Simulation summary

Within r2SCAN, zinc blende CrTe is found to have a largest atom-resolved magnetic moment of 3.74 μB, a net magnetization of 0.77 T, a magnitude of the spin polarisation of the Fermi-level density of states of 100 % and an energy advantage of parallel spin alignment over the best alternative arrangement of 206 meV per magnetic atom. In experiments on CrTe (NiAs type, P63/mmc), the ordered moment is 2.45 μB (for Cr). In experiments on CrTe (hexagonal pyrrhotite structure, P63/mmc), the saturation magnetisation is 0.31 T (298 K).

orthorhombic Y7Ge [Cmcm] was studied in r2SCAN, where its ρ_calc equals 4.63 g/cm3, its formation energy with respect to competing phases equals 51 meV per atom, its cohesive energy equals 4.35 eV per atom and its electronic density of states at the Fermi level N(EF) equals 0.70 per eV per atom.

rhombohedral Hf2CdB3 [R-3m] was studied in r2SCAN, where its magnetic moment equals 0.00 μB/atom.

cubic LiMn2Si [Fm-3m] was studied in r2SCAN, where its E_form equals -0.22 eV per atom.

orthorhombic Ti3Fe2Rh3Sn3 [Imm2] (double counting: fixed, bands: r2scan, kelvin: 600) was studied in r²SCAN+DMFT at 600 K with a fixed double counting, where its share of the density of states projected onto magnetic ions at the poorer gap edge in dynamical mean-field theory (0 if there is no gap or a wide band sets it) equals 0.00 %.

monoclinic Lu2VO5 [C2/c] was studied in r²SCAN+U, where its E_form equals -3.36 eV per atom.

orthorhombic MgAl2SnO6 [Pna21] was studied in r2SCAN, where its volume equals 10.5 Å³ per atom.

orthorhombic CoNiIn3 [C222] was studied in LDA (remark: the magnetic order is undecided), where its magnetic moment equals 0.15 μB/atom.

orthorhombic Ni2Pd3Au [Amm2] (double counting: fixed, kelvin: 600) was studied in PBEsol+DMFT at 600 K with a fixed double counting, where its share of the density of states projected onto magnetic ions at the poorer gap edge in dynamical mean-field theory (0 if there is no gap or a wide band sets it) equals 0.00 %.

Within r2SCAN, a (100) slab of orthorhombic HgCd2TeSe2 [Imm2] is found to have a surface energy γ of 0.27 J/m^2.

CaSO4 [I-4] was studied in r2SCAN, where its magnetic moment equals 0.00 μB/atom.

Within r²SCAN+rVV10, monoclinic ErH2(BH4) [P21/c] (spin polarization neglected) is found to have a ρ_calc of 4.59 g/cm3.

Within r2SCAN, triclinic Hf6V2Ge [P1] (remark: the magnetic order is undecided) is found to have a largest atom-resolved magnetic moment of 1.46 μB, a net magnetization of 0.02 T and a magnitude of the spin polarisation of the Fermi-level density of states of 9 %.

Sc3ZrO6 [P21/m] was studied in r2SCAN, where its E_form equals -3.67 eV per atom.

Within r²SCAN+DMFT at 600 K with a fixed double counting, tetragonal Mn2HgCd [P4/mmm] (double counting: fixed, bands: r2scan, kelvin: 600) is found to have a share of the density of states projected onto magnetic ions at the poorer gap edge in dynamical mean-field theory (0 if there is no gap or a wide band sets it) of 0.00 % and an average long-lived magnetic moment of the Mn atoms from DMFT of 3.54 μB.

trigonal K3Na(SeS)(CO3) [P3m1] was studied in HSE06, where its theoretical band gap equals 2.83 eV.